Na2Nb4O11 (Cc) was studied in r2SCAN, where its incompressibility equals 132 GPa. Within r2SCAN, BS3Zr3 (P2_1/m) is found to have an incompressibility of 87 GPa. GaInO2 (R-3m) was studied in r2SCAN+rVV10, where its incompressibility equals 160 GPa. C2GeZr4 (Cmcm) was studied in r2SCAN+rVV10, where its incompressibility equals 170 GPa. Ga2O6Sr3 (P2_1/c) was studied in r2SCAN, where its incompressibility equals 69 GPa. Within r2SCAN+rVV10, Sc5Te6 (C2/m) is found to have an incompressibility of 56 GPa. Within r2SCAN, Lu2O3 (Pnma) is found to have an incompressibility of 162 GPa. In the lab, Lu2O3 (Ia-3) shows a bulk modulus of 139 GPa (293 K). Within r2SCAN, Cu2Ge2La (I4/mmm) is found to have an incompressibility of 102 GPa. Within r2SCAN+D4, AsSe2 (C2) is found to have an incompressibility of 17 GPa. Within r2SCAN+rVV10, AgLaOSe (P4/nmm) is found to have an incompressibility of 78 GPa. Hf3Ni2Si3 (Cmcm) was studied in r2SCAN, where its incompressibility equals 179 GPa. Within r2SCAN, K2CuCl3 (potassium trichlorocuprate(I)) (Pnma) is found to have an incompressibility of 23 GPa. NbTe4Zr4 (I4/m) was studied in r2SCAN+rVV10, where its incompressibility equals 74 GPa. Within r2SCAN+U, LaO6Ti2Y (Pmc2_1) is found to have an incompressibility of 178 GPa. Within r2SCAN, Li3Ta12O31 (Pm) is found to have an incompressibility of 163 GPa. AgHgSr (Pnma) was studied in r2SCAN, where its incompressibility equals 42 GPa. Within r2SCAN, HfO2 (hafnium oxide) (Pbcn) is found to have an incompressibility of 191 GPa. When HfO2 (PbCl2 type, Pnma) is measured, the bulk modulus is 340 GPa. Ca16Cr15MoO48 (P-1) was studied in r2SCAN+U, where its incompressibility equals 191 GPa. Within r2SCAN+rVV10, AsCaLi (Pnma) is found to have an incompressibility of 47 GPa. Ge3La3Li (Cmcm) was studied in r2SCAN, where its incompressibility equals 58 GPa. cementite-type CCr3 was studied in PBEsol, where its incompressibility equals 317 GPa. Ge2KPt (Cmcm) was studied in r2SCAN, where its incompressibility equals 64 GPa. Cd6O8Sn (Fm-3m) was studied in r2SCAN, where its incompressibility equals 132 GPa. Within r2SCAN, Al5Co (I4/mcm) is found to have an incompressibility of 110 GPa.